alpha-gallium(III) nitride, pair made of F in an interstitial position and H in an interstitial position, overall spin moment 0 μB when the defect charge is +2, 1 μB when it is +1; HSE06 (remark: the same atoms are lower as another defect; it has rearranged away from the named sites); mass-weighted displacement ΔQ between the charge states (+2/+1): 7.87 amu^½ Å; largest displacement of an atom between the charge states (+2/+1): 1.01 Å
hydroxylated α-cristobalite SiO2(101) (single silanols, 4.9 OH/nm²), reaction O-SiMe2(OMe)* + H2O → O-SiMe2(OH)* + MeOH (co-reactant's ligand exchange; following O-H* + SiMe2(OMe)2 → O-SiMe2(OMe)* + MeOH; the grafted Si is bonded to one O of the surface), 1.63 nm² supercell; transition-state theory on HSE06-D3(BJ)//r²SCAN+rVV10 with a ωB97M-V cluster correction (remark: r2SCAN+rVV10 missed its lab check on barriers; a higher saddle may lie on the way); log10 of the rate of crossing the barrier in s⁻¹ (from the gas at 1 Torr, per free site, 100 °C): -8.2; log10 of the rate of crossing the barrier in s⁻¹ (from the gas at 1 Torr, per free site, 200 °C): -6.3; log10 of the rate of crossing the barrier in s⁻¹ (from the gas at 1 Torr, per free site, 300 °C): -5.0; log10 of the rate of crossing the barrier in s⁻¹ (from the gas at 1 Torr, per free site, 400 °C): -4.1; log10 of the rate constant of crossing the barrier in s⁻¹ (from the adsorbed state, 100 °C): -7.0; log10 of the rate constant of crossing the barrier in s⁻¹ (from the adsorbed state, 200 °C): -3.1
bare W(110), Cl atom (bonded to Ta) of intact adsorbed TaCl5, coverage 0.88 per nm²; r²SCAN on r²SCAN+rVV10 geometries (remark: partly dissociated, with a bond stretched by over 18%; at best metastable, as a reacted form is lower; a charge-transfer final state, so the main line may lie higher); Bader charge of Cl (with the core hole, counting its charge): 0.01 e; adsorbate's gain of Bader electrons with the core hole (which overstates the charge transfer): 0.86
zinc-blende cadmium telluride (F-43m), pair made of P substituting for Te and P substituting for Te, orthorhombic C_2v center, charge q = +1; PBEsol at r²SCAN's lattice; bond length P-P (at the defect, 64-site cell, one k-point): 2.182 Å
Ru(0001), with a quarter layer of O in hcp hollows (2×2), Cl atom (in CH3ClSi; bonded to Si, and to Ru of the surface) of reacted SiMeCl3 (split into CH3ClSi (on O and Ru) and 2 × Cl (on Ru)), coverage 0.99 per nm²; PBEsol ΔSCF on r²SCAN+rVV10 geometries (remark: its lab check passed, but had no case like this; other products may be lower); core-level Cl 2p3/2 binding energy (from the Fermi level, calibrated to one measured line): 198.80 eV
wurtzite BeO (P63mc), Pb on Be's site; r²SCAN; unpaired electrons (charge +2): 0.0; unpaired electrons (charge +1): 1; unpaired electrons (charge 0): 0.0; unpaired electrons (charge -1): 1; unpaired electrons (charge -2): 0.0; unpaired electrons (charge -4): 0.0
individual Cs atom on a free-standing 1H-MoSe2 membrane with a defect cut from its upper face by removing one Mo and three Se atoms bonded to it; HSE06+rVV10 on r²SCAN+rVV10 geometries (remark: the same calculation in r2SCAN+rVV10 missed its lab check); binding energy (at its deepest site, against the free atom, positive if bound): 3.11 eV; energy relative to the free atom (at the transition state for passing through): 0.55 eV; energy relative to an adatom on the pristine sheet (at its deepest site): -1.29 eV; energy relative to an adatom on the pristine sheet (at the transition state for passing through): 2.37 eV
N(CH3)2 ligand loss from adsorbed Al(N(CH3)2)2, Al(N(CH3)2)2* → Al(N(CH3)2)* + N(CH3)2*, on the Al-terminated NiAl(100) surface; harmonic transition-state theory on r²SCAN+rVV10//rev-vdW-DF2 (remark: the same calculation in rev-vdW-DF2 missed its lab check on barriers); log10 of the forward rate constant in s⁻¹ (200 °C): 3.5; log10 of the forward rate constant in s⁻¹ (300 °C): 5.2; log10 of the forward rate constant in s⁻¹ (400 °C): 6.4; log10 of the backward rate constant in s⁻¹ (300 °C, per site at unit coverages): 3.6
amorphous In-Zn oxide (In:Zn = 1:2), Zn atom (with a share of the trapped electrons; neighbours O at 1.96, 2.04 and 2.17 Å; nearest metal Zn at 2.48 Å; 4.04 Å from the defect) at interstitial H (charge -1; as a hydroxyl; nearest metals Zn at 2.5 Å, Zn at 2.6 Å, Zn at 2.6 Å, In at 2.7 Å and In at 2.7 Å); r²SCAN (remark: not checked against measurements; a learned potential made the glass; it may ionize in a larger cell; metals trap two of the electrons, and in HSE06 such forms are almost never as stable as charge +1; includes a lasting rearrangement of the glass; without the cell's charged background, about 0.2 eV higher per unit of positive charge; with the core hole its sign may differ); initial-state Zn 1s binding-energy shift (relative to its element's mean in the defect-free film): 1.03 eV; initial-state Zn 1s binding-energy shift (relative to the same atom without the defect): 0.80 eV
adsorbate-free Mo(110), band of the symmetric Mo-C stretch of CH2 bonded to C and two Mo (mixed with the skeletal bend at CH2 bonded to C and three Mo; one mode per cell) at the reacting site after the step Et* → CH2=CH2* + H* (earlier: Et is adsorbed alone), cell area 1.1 nm²; r²SCAN+rVV10 (remark: such values missed their lab check in r2SCAN+rVV10; the product may have lower forms); harmonic wavenumber: 488 cm-1; harmonic wavenumber with D in place of H: 443 cm-1
gas-phase dissociative ionization e⁻ + Fe(CO)3(thf) → Fe(CO)2(thf)⁺ + CO + 2 e⁻, thf: tetrahydrofuran; ωB97M-V//ωB97X-D3(BJ) (remark: not checked against measurements; far from the other functionals); thermochemical threshold energy at 0 K: 6.74 eV
Ti2AlC (titanium aluminum carbide) (P6_3/mmc), F at a vacancy trap on the C sublattice, F adjacent to 6 Ti; r²SCAN (remark: not checked against measurements); binding energy of interstitial F to the vacancy (positive if they attract, without zero-point energy): 1.43 eV; binding energy of interstitial F to the vacancy (positive if they attract, with zero-point energy): 1.41 eV
beta-gallium(III) oxide (C2/m), Be substituting for Ga, 4-coordinate Ga site, mean Ga–O bond length 1.84 Å, spin-only moments 2 μB (charge +1) and 1 μB (charge 0); r²SCAN (remark: the same atoms are lower as another defect; one charge would lose its carrier to a band; such energies were too low in their lab check); vertical emission energy if radiative (electron capture at charge +1): 2.39 eV
the first intermediate in the aqueous cleavage of the Si-Si bond of SiF-Si at a corner of a ten-atom cage cut from silicon and capped with H, as on a (111) face (a cluster model of silicon) by HF2⁻ with NH4⁺, 3 further explicit waters, etchant at 1 mol/L, its parts already together, associative path; at this point: adduct; ωB97M-V/SMD//B3LYP-D4; Si-Si Wiberg bond order (bond to the leaving group): 0.80; intrinsic atomic orbital charge on the central Si: 0.78 e; intrinsic atomic orbital charge on the leaving Si: 0.06 e
amorphous Ga-Zn-O with Ga:Zn = 2:1, Ga atom (with a share of the trapped electrons; neighbours O at 1.88, 1.93 and 1.95 Å; nearest metal Zn at 2.42 Å; 2.78 Å from the defect) at interstitial H (charge -1; as a hydroxyl; nearest metals Ga at 2.4 Å, Ga at 2.6 Å, Ga at 2.8 Å, Ga at 2.9 Å and Ga at 3.1 Å); HSE06 on r²SCAN geometries (remark: such values missed their lab check; a learned potential made the glass; metals trap two of the electrons); quadrupole coupling C_Q of ⁷¹Ga: -25.3 MHz; field-gradient asymmetry η: 0.20
amorphous Ga-Zn-O with Ga:Zn = 5:1, Ga atom (neighbours O at 1.82, 1.82, 1.82 and 1.91 Å; nearest metal Ga at 3.02 Å), pristine, quenched model 4; r²SCAN (remark: not checked against measurements; a learned potential made the glass); initial-state Ga 1s binding-energy shift (relative to its element's mean in the defect-free film): 0.08 eV
ordered AlSb0.75As0.25 (P-43m), Hf substituting for Al, ordered alloy, chemical potentials referenced to the elemental phases; r²SCAN+rVV10 with HSE06 band edges (remark: not checked against measurements); formation energy with Fermi level in mid gap: 1.07 eV; most stable charge with Fermi level in mid gap: 1 e
layered hexagonal (held flat) Zn0.67Mg0.33O with S on 4.17% of the anion sites, stress-free, one quasi-random Zn32Mg16O46S2 cell; HSE06 on r²SCAN+rVV10 geometries (remark: this method missed its lab check); calculated band gap (counting any defect levels): 2.90 eV
Ta4N5 (tantalum nitride) (I4/m), B at a vacancy trap on the N sublattice, lowest in energy of the symmetry-distinct N sites; r²SCAN (remark: not checked against measurements); log10 of the vacancies per host atom needed to trap half of the B (100 °C): -50.7; log10 of the vacancies per host atom needed to trap half of the B (400 °C): -28.0; log10 of the vacancies per host atom needed to trap half of the B (800 °C): -17.6
wurtzite zinc(II) oxide (P6_3mc), pair made of Ag substituting for Zn and a vacant O site, energetically preferred configuration in each charge state; HSE06 (remark: not checked against measurements); transition level above the valence band top at a hydrostatic volume change of -1.5% (+1/-1): 1.580 eV; transition level above the valence band top at a hydrostatic volume change of +1.5% (+1/-1): 1.801 eV; transition level above the valence band top at -2% biaxial strain in the (001) plane (+1/-1): 1.526 eV; transition level above the valence band top at +2% biaxial strain in the (001) plane (+1/-1): 1.895 eV; transition level above the valence band top at -1% strain under uniaxial stress along [100] in the most favourable orientation (+1/-1): 1.651 eV; transition level above the valence band top at +1% strain under uniaxial stress along [100] in the most favourable orientation (+1/-1): 1.707 eV
bare a-HfO2, surface Hf atom (bonded to 5 O, and to Br of the adsorbate; 1.7 Å below the adsorbate-free surface's top heavy atom) beside reacted HBr (split into Br (on Hf) and H (on O)), surface concentration Γ = 0.84 nm⁻²; HSE06 ΔSCF on r²SCAN+rVV10 geometries (remark: its lab check passed, but had no case like this; one small patch, and a learned potential made the glass; its calibration, in a metal, may not carry over; other products may be lower; less sure for a transition metal in a compound); core-level Hf 4f7/2 binding energy (from the vacuum level of the adsorbate-free surface, calibrated to one measured line): 22.05 eV
Si(100)-(2×1):H with one H per dimer atom, etch step (*Si)2(*SiH)Si• + BCl3(g) → (*Si)2(*SiH)SiCl + BCl2(g) (the dangling bond taking Cl from BCl3), 1.18 nm² surface cell; transition-state theory on HSE06-D3(BJ)//r²SCAN+rVV10 (remark: this method missed its lab check on barriers; semilocal DFT tends to lower or remove radicals' barriers; the products lie above the transition state); log10 of the rate of crossing the barrier in s⁻¹ (from the gas at 1 Torr, per free site, 25 °C): -9.1; log10 of the rate of crossing the barrier in s⁻¹ (from the gas at 1 Torr, per free site, 250 °C): -4.2; log10 of the rate of crossing the barrier in s⁻¹ (from the gas at 1 Torr, per free site, 600 °C): -1.3; log10 of the rate constant of crossing the barrier in s⁻¹ (from the adsorbed state, 25 °C): -7.2; log10 of the rate constant of crossing the barrier in s⁻¹ (from the adsorbed state, 250 °C): 1.6; log10 of the rate constant of crossing the barrier in s⁻¹ (from the adsorbed state, 600 °C): 6.3
ordered Hf0.5Zr0.5O2 (Pc), pair made of Al substituting for Zr and N substituting for O, polar orthorhombic phase, Hf and Zr in alternate (001) planes, charge +3, spin 1/2, on the O site with 1 Hf and 2 Zr at a mean 2.11 Å, about C1 symmetry, nucleus: O with 1 Al at 1.90 Å, 1 Zr at 2.16 Å and 2 Hf at 2.22 to 2.27 Å, 2.59 Å from the atom with the most spin; PBEsol on HSE06 geometries; isotropic ¹⁷O hyperfine coupling a: -0.13 MHz; axial ¹⁷O hyperfine coupling b (A∥ = a + 2b): -2.23 MHz; quadrupole coupling eQVzz/h of ¹⁷O: -1.94 MHz; net spin on the atom (in its Voronoi cell): 0.013 electrons
wurtzite aluminum nitride (P6_3mc), pair made of Ga substituting for Al and a vacant N site, net magnetization 0 μB (q = -1), 1 μB (q = -2), metastable geometry for q = -1; r²SCAN (remark: this method missed its lab check); transition level above valence band (-1/-2): 4.50 eV; transition level below conduction band (-1/-2): 0.41 eV